Calculated properties

Calculations on PtAg3 [Pm-3m] with rVV10 (remark: without LO-TO splitting) yield a highest-frequency Γ mode without LO–TO splitting of 170 cm^-1.